DFT results

compound & symmetry & system & method & remark & result \\
\hline
SiO2 & P21/c & -1.5% biaxial strain in the (100) plane & PBEsol & doubtful & harmonic average of the effective mass of holes over crystal directions 2.803 m₀ \\
Co$_{3}$Ru$_{4}$Cu$_{5}$ & P3m1, trigonal & - & PBEsol & - & mean atomic volume 12 Å^3/atom \\
VFe6Ir & P4/mmm & - & PBEsol & doubtful & formation energy from the elements -0.1 eV per atom \\
Ag2MnSeO6 & R3 & spins up-up-down & WC+U & - & maximum local spin moment 2.916 μ_B; E − E(FM start) 0.793 meV per Mn atom \\
GeMgSe$_{2}$ & Cmc2$_{1}$, orthorhombic & - & PET-OMat-S (machine-learned potential) & - & mean atomic volume 26 Å^3/atom \\
Ti2SiCrC4 & P3m1, #156 & lattice fixed to that of Ti2SiMoC4 & TPSS & doubtful: the run may have ended in a false, metastable or unconverged electronic or spin state & net spin moment 0.0 μ_B/atom \\
ordered SnMgS$_{0.5}$Se$_{1.5}$ & P3m1, trigonal & - & mTASK & - & calculated energy gap 2.0 eV \\
Cd$_{2}$SeO & P$\bar{4}$m2, tetragonal & - & r²SCAN & doubtful & harmonic average of the effective mass of holes over crystal directions 1.025 m₀ \\
C$_{27}$H$_{22}$N$_{2}$O & P$\bar{1}$, triclinic & under 1 GPa pressure & r²SCAN+D3(BJ) & - & harmonic average of the effective mass of holes over crystal directions 2.402 m₀ \\
FeTi$_{2}$Si$_{2}$ & P4/mbm, tetragonal & - & PBEsol+DMFT & - & max. long-lived d moment (PM state) 0.712 μ_B; largest instantaneous d-electron local moment 1.808 μ_B; quasiparticle mass renormalisation 1.886 \\
Ru3Co3Pt2Ni2 & P4mm & - & MACE-MPA-0 (machine-learned potential) & - & softest optical mode frequency at q = 0 (negative if unstable) 55.15 1/cm \\
Cd$_{2}$SnSe$_{3}$ & P$\bar{3}$m1, trigonal & - & optPBE-vdW & - & electronic DOS in a window of about ±0.2 eV centered on the Fermi energy 0.112 states/eV per atom \\